Calculated properties

formula	symmetry	case	method	remark	result
2H-WS2	P63/mmc	Mo on W's site next to a vacancy of S, 2H polytype, at the measured lattice, charge 0, atom: Mo with 5 S at 2.37 to 2.40 Å and 2 W at 3.03 Å, part of the defect	PBEsol ΔSCF on r2SCAN geometries	such values missed their lab check, which had only other elements	Mo 3d core-level shift with respect to Mo_W in the 0 charge state -0.10 eV
2H-MoS2	P63/mmc	Cl on S's site next to a vacancy of Mo, 2H polytype, at the measured lattice, charge -3, atom: Mo with 5 S at 2.34 to 2.40 Å and 1 Cl at 2.45 Å, 2.5 Å from the defect	HSE06 ΔSCF on r2SCAN geometries	such values missed their lab check, which had only other elements	change in molybdenum 3d binding energy from its perfect-crystal value -1.33 eV
a-Al2O3 between two Mo(110) contacts (6.2 extra O/nm²)	-	Mo atom (bonded to 2 O at 2.02 to 2.19 Å and 7 Mo at 2.55 to 3.16 Å; bonded to the added O; in the electrode's outer plane) at interstitial O (1.1 Å outside the electrode's outer plane) in a stack	PBEsol ΔSCF on r2SCAN geometries	atoms' shifts narrowly missed their lab check; one small model of the interface; the stack has a lower, rebuilt form	defect-induced shift in the Mo 3d binding energy of the same atom 0.16 eV; initial-state term of ΔEB(Mo 3d) relative to the same atom in the defect-free model 0.19 eV; contribution of final-state screening to the molybdenum 3d XPS shift compared with the same atom without the defect -0.03 eV